Simulation summary

According to r2SCAN meta-GGA, CeAuIn (P-62m) has a hyperbolic bandwidth of 0.00 eV and a mean ε2 over 800–2500 nm (interband only, no Drude term) of 35.
According to r2SCAN meta-GGA, GdPt2InSi (P4/nmm) has an atomic volume of 19.3 Å3/atom.
According to r2SCAN meta-GGA, CoSF (P2/m) has an incompressibility of 96 GPa.
At the r2SCAN meta-GGA level, Ti4FeRu (Amm2) shows an average volume of titanium atoms by Bader partitioning of 12.0 Å³, an average volume of iron atoms by Bader partitioning of 18.4 Å³ and an average volume of ruthenium atoms by Bader partitioning of 22.4 Å³.
According to r2SCAN meta-GGA, YAu3Al (P2_1/m) has a CIELAB lightness of 83, a redness (a*) of -1, a b* of 8 and a metric chroma C*_ab of 8.
According to r2SCAN meta-GGA, V2WCr3 (Cmmm) has an abs(m_spin) on V (SOC) of 0.98 μB, an abs(m_spin) on W (SOC) of 0.42 μB and a total spin mag. moment incl. SO coupling of 1.29 μB per formula unit.
According to r2SCAN meta-GGA, Mg2IrGa6 (P-3m1) has a worst-axis resistivity scaling figure of merit ρ_0 × λ of 19.2 ×10⁻¹⁶ Ω m².
According to r2SCAN meta-GGA, Zn3P2S8 (P-4n2) has a first-order pressure coefficient of the electronic gap of -39.6 meV/GPa, a calculated hydrostatic deformation potential of the gap (dE_g/dlnV) of 1.58 eV, a calculated logarithmic volume derivative of the minimum direct bandgap of 1.58 eV and a bulk modulus of elasticity of 40.0 GPa.
According to r2SCAN meta-GGA, CuAu5 (C2/m) has an average net Bader charge per Cu atom of 0.40 e and an average net Bader charge per Au atom of -0.08 e.
According to r2SCAN meta-GGA, Na2ZrF6 (P21/c) has a 44 component of the elastic stiffness tensor in Voigt notation of 23.7 GPa, a 55 component of the elastic stiffness tensor in Voigt notation of 13.7 GPa, a 66 component of the elastic stiffness tensor in Voigt notation of 24.3 GPa, a 15 component of the elastic stiffness tensor in Voigt notation of 1.0 GPa, a 25 component of the elastic stiffness tensor in Voigt notation of 4.4 GPa and a 35 component of the elastic stiffness tensor in Voigt notation of 5.1 GPa.
At the r2SCAN meta-GGA level, SrCa5Cd4 (P4/mmm) shows a plasma energy of 4.65 eV, a Fermi velocity v_F (rms) of 6.10 ×10⁵ m/s, an interconnect figure of merit ρλ of 15.4 ×10⁻¹⁶ Ω m², a lowest Drude plasma frequency of 3.99 eV, a maximum plasma energy ħω_p of 4.94 eV and a ρλ product along the best axis of 14.5 ×10⁻¹⁶ Ω m².
At the r2SCAN meta-GGA level, Y3Ru (Pnma) shows a CIELAB lightness of 78, a redness (a*) of -1, a b* of -1 and a metric chroma C*_ab of 2.